the aqueous conversion of [Zn(C7H4O3)(H2O)4] (octahedral, singlet, ligand bound by 1 carboxyl O and 1 phenolic O) to [Zn(C7H4O3)(H2O)3] (trigonal bipyramidal, singlet, ligand bound by 1 carboxyl O and 1 phenolic O), balanced by liquid water; ligand, in any protonation state: salicylate by r²SCAN-D4/SMD//B3LYP-D4 with no outer waters (remark: not checked against measurements) → standard free energy change ΔG° at 25 °C 0.3 kJ/mol
aqueous conversion of [Ce(C3H6NO2)(H2O)6]²⁺ (distorted dodecahedral, doublet, ligand bound by 2 carboxyl O) to [Ce(C3H6NO2)(H2O)7]²⁺ (capped square antiprismatic, doublet, ligand bound by 2 carboxyl O), balanced by liquid water; ligand, in any protonation state: β-alaninate by LC-ωPBE-D3(BJ)/SMD//B3LYP-D4 with no outer waters (remark: not checked against measurements) → standard free energy change ΔG° at 25 °C 6.1 kJ/mol
the aqueous conversion of [Fe(C6H15NO3)(H2O)5]³⁺ (octahedral, sextet, ligand bound by 1 alcohol O, protonated at alcohol O ×2 and amine N) to [Fe(C6H16NO3)(OH)(H2O)4]³⁺ (octahedral, sextet, ligand bound by 1 alcohol OH, protonated at alcohol O ×2, amine N and coordinated alcohol O), balanced by liquid water; ligand, in any protonation state: triethanolamine by r²SCAN-D4/SMD//B3LYP-D4 with no outer waters (remark: not checked against measurements) → standard free energy change ΔG° at 25 °C 22.6 kJ/mol
aqueous conversion of [Mo(HPO4)(H2O)5]⁺ (octahedral, quartet, ligand bound by 1 phosphoryl O, protonated at phosphoryl O) to [Mo(H2PO4)(OH)(H2O)4]⁺ (octahedral, quartet, ligand bound by 1 phosphoryl O, protonated at phosphoryl O ×2), balanced by liquid water; ligand, in any protonation state: phosphate by ωB97M-V/SMD//B3LYP-D4 with 12 explicit outer waters and a learned potential's vibrations (remark: not checked against measurements; unsure by about 10 kJ/mol) → standard free energy change ΔG° at 25 °C 7.0 kJ/mol